| Formula | Symmetry | Case | Method | Remark | Result | expt. |
|---|---|---|---|---|---|---|
| Si3Ge2Sn | Cm | - | PBEsol | - | lattice constant a 13.34 angstrom; b-axis lattice constant 4.008 angstrom; c 5.701 angstrom; mass density 4.196 g/cm3; average nearest-neighbor distance 2.413 angstrom; mean nearest-neighbour (NN) distance of germanium for a coordination number of 4 2.467 angstrom | - |
| t-lanthanum orthoniobate | - | - | PBE | - | lattice constant a 5.435 angstrom; c 11.74 angstrom; mass density 5.664 g/cm3; average nearest-neighbor distance 1.984 angstrom; minimum distance between any two atoms 1.876 angstrom | LaNbO4 (monoclinic, C2/c): density = 5.906 g/cm³ (powder, X-ray density, XRD unit cell) |
| iron nickel iodide (FeNiI4) | - | freestanding sheet | PBEsol | - | lattice constant a 3.860 angstrom; b-axis lattice constant 13.38 angstrom; height difference Δz between the highest and lowest atoms 3.502 angstrom | - |
| Mo2S3Se | Pmm2 | Sb substituting for Se, 1 in 4 | PBE+D3(BJ) | - | lattice constant a 3.179 angstrom; b-axis lattice constant 12.42 angstrom; c 5.502 angstrom; average distance from the dopant site to its 3 nearest neighbors 2.764 angstrom; atomic volume change ΔΩ/Ω_0 1.206 % | - |
| In2Ga2SSe3 | P3m1 | - | PBE+D3(BJ) | - | lattice constant a 3.855 angstrom; c 16.19 angstrom | - |
| In2Ga2AlSb5 | R3m | Ge substituting for Al, 1 in 4 | r2SCAN | - | lattice constant a 4.486 angstrom; c 54.57 angstrom; average distance from the dopant site to its 4 nearest neighbors 2.744 angstrom; atomic volume change ΔΩ/Ω_0 0.551 % | - |
| scandium indium nitride (Sc4InN5) | R-3m | N-site O (O(N)) (site 3 of 3), 1 in 15 | r2SCAN | - | lattice constant a 3.214 angstrom; c 39.22 angstrom; average distance from the dopant site to its 6 nearest neighbors 2.334 angstrom; atomic volume change ΔΩ/Ω_0 -0.171 % | - |
| TaMoN2 | P-3m1 | W substituting for Mo, 1 in 9 | PBEsol | - | lattice constant a 2.865 angstrom; c 5.750 angstrom; average distance from the dopant site to its 6 nearest neighbors 2.169 angstrom; atomic volume change ΔΩ/Ω_0 0.064 % | - |
| thallium bismuth diselenide (TlBiSe2) | R-3m | Tl-site Hg (Hg(Tl)), under +2% of biaxial strain in the (0001) plane (on the ordered crystal's own axes), 1 in 7 | PBEsol | - | lattice constant a 4.322 angstrom; c 21.37 angstrom; average distance from the dopant site to its 6 nearest neighbors 3.118 angstrom; atomic volume change ΔΩ/Ω_0 -2.026 % | - |
| Ta3GeSi5 | C2 | - | PBE | - | lattice constant a 4.837 angstrom; b-axis lattice constant 8.392 angstrom; c 6.629 angstrom | - |
| yttrium aluminum nitride (YAl3N4) | P3m1 | - | PBE | - | lattice constant a 3.277 angstrom; c 10.67 angstrom; mass density 3.779 g/cm3; average nearest-neighbor distance 1.944 angstrom; minimum distance between any two atoms 1.896 angstrom | - |
| PdAsP | Cc | Pd-site Ag (Ag(Pd)), 12.5% Ag | LDA | - | lattice constant a 6.882 angstrom; b-axis lattice constant 6.025 angstrom; c 6.018 angstrom; average distance from the dopant site to its 4 nearest neighbors 2.442 angstrom; atomic volume change ΔΩ/Ω_0 1.097 % | - |
| MoSeTe | Pm | - | PBE+D3(BJ) | - | lattice constant a 6.143 angstrom; b-axis lattice constant 3.348 angstrom; c 13.13 angstrom; conventional unit cell angle β 96.09 degrees | - |
| magnesium mercury sulfide (MgHgS2) | P-4m2 | Hg-site Au (Au(Hg)), 1 in 8 | PBE | - | lattice constant a 4.132 angstrom; c 5.775 angstrom; average distance from the dopant site to its 4 nearest neighbors 2.506 angstrom; atomic volume change ΔΩ/Ω_0 -0.870 % | - |
| indium gallium arsenide (InGaAs2) | R3m | - | PBE | - | lattice constant a 4.221 angstrom; c 41.46 angstrom | - |
| β-trisilicon tetranitride | - | Si-site In (In(Si)), 8.33% In | r2SCAN | - | lattice constant a 7.728 angstrom; c 2.954 angstrom; average distance from the dopant site to its 4 nearest neighbors 2.021 angstrom; atomic volume change ΔΩ/Ω_0 4.979 % | - |
| bcc strontium | - | - | PBEsol | - | lattice constant a 4.670 angstrom; mass density 2.857 g/cm3; average nearest-neighbor distance 4.044 angstrom; mean nearest-neighbour (NN) distance of strontium for a coordination number of 8 4.044 angstrom | a = 4.85 Å (γ, bcc, high-temperature phase, stable above 813 K), density = 2.52 g/cm³ (γ, bcc, high-temperature phase, actual measurement temperature unclear) |
| In2AsN | P-4m2 | N-site Si (Si(N)), 12.5% Si | PBEsol | - | lattice constant a 3.964 angstrom; c 5.565 angstrom; average distance from the dopant site to its 4 nearest neighbors 2.624 angstrom; atomic volume change ΔΩ/Ω_0 3.353 % | - |
| platinum nickel silicide (PtNiSi2) | P4mm | - | PBEsol | - | lattice constant a 3.266 angstrom; c 4.848 angstrom; mass density 9.954 g/cm3; average nearest-neighbor distance 2.351 angstrom; minimum distance between any two atoms 2.304 angstrom | - |
| Zr2GeSiO8 | I-4 | - | PBEsol | - | lattice constant a 4.802 angstrom; c 10.51 angstrom; mass density 5.636 g/cm3; average nearest-neighbor distance 1.789 angstrom; mean nearest-neighbour (NN) distance of zirconium for a coordination number of 8 2.199 angstrom | - |
| Sc2ZnS4 | Fd-3m | - | PBE | - | lattice constant a 10.54 angstrom | a = 10.483 Å (spinel) |
| In2Ga2As3Sb | R3m | - | PBEsol | - | lattice constant a 4.233 angstrom; c 41.73 angstrom | - |
| GaInAsSb | P3m1 | - | PBEsol | - | lattice constant a 4.298 angstrom; c 7.084 angstrom; mass density 5.586 g/cm3; average nearest-neighbor distance 2.557 angstrom; minimum distance between any two atoms 2.476 angstrom | - |
| cubic gallium monophosphide | - | Ga-site Sn (Sn(Ga)), 1 in 16 | PBE | - | lattice constant a 5.547 angstrom; average distance from the dopant site to its 4 nearest neighbors 2.557 angstrom; atomic volume change ΔΩ/Ω_0 2.386 % | - |
| yttrium scandium nitride (YSc2N3) | P-3m1 | N-site O (O(N)) (next to 3 Sc and 3 Y), 1 in 12 | PBEsol | - | lattice constant a 3.250 angstrom; c 7.960 angstrom; average distance from the dopant site to its 6 nearest neighbors 2.345 angstrom; atomic volume change ΔΩ/Ω_0 -0.545 % | - |
| Hf2Nb2C2PN | I4/mmm | N-site B (B(N)), 1 in 4 | PBEsol | - | lattice constant a 4.712 angstrom; c 9.258 angstrom; average distance from the dopant site to its 6 nearest neighbors 2.237 angstrom; atomic volume change ΔΩ/Ω_0 1.139 % | - |
| GeSi3 | P3m1 | Ge-site P (P(Ge)) (site 3 of 3), 1 in 9 | r2SCAN | - | lattice constant a 3.863 angstrom; c 19.07 angstrom; average distance from the dopant site to its 4 nearest neighbors 2.334 angstrom; atomic volume change ΔΩ/Ω_0 -0.682 % | - |
| indium gallium nitride (InGa2N3) | Cmc2_1 | - | PBE | - | lattice constant a 3.327 angstrom; b-axis lattice constant 17.52 angstrom; c 5.386 angstrom | - |
| WSSe | P3m1 | As substituting for S (site 3 of 4), 1 in 12 | PBE+D3(BJ) | - | lattice constant a 3.224 angstrom; c 24.70 angstrom; average distance from the dopant site to its 3 nearest neighbors 2.545 angstrom; atomic volume change ΔΩ/Ω_0 -0.113 % | - |
| thorium rhenium boride (ThReB4) | Cmmm | Re-site Mn (Mn(Re)), 1 in 4 | r2SCAN | doubtful: a missing or small moment may come from starting with too little spin, or none | lattice constant a 7.454 angstrom; b-axis lattice constant 9.549 angstrom; c 3.707 angstrom; average distance from the dopant site to its 11 nearest neighbors 2.408 angstrom; atomic volume change ΔΩ/Ω_0 -1.405 % | - |
| SbNbS4 | P-6m2 | Sb-site Ge (Ge(Sb)), 25% Ge | rVV10 | - | lattice constant a 3.486 angstrom; c 12.10 angstrom; average distance from the dopant site to its 6 nearest neighbors 2.545 angstrom; atomic volume change ΔΩ/Ω_0 -2.759 % | - |
| GeSb2Se4 | R3m | Ge-site In (In(Ge)), 14.3% In | rVV10 | - | lattice constant a 4.094 angstrom; c 39.53 angstrom; average distance from the dopant site to its 3 nearest neighbors 2.796 angstrom; atomic volume change ΔΩ/Ω_0 0.368 % | - |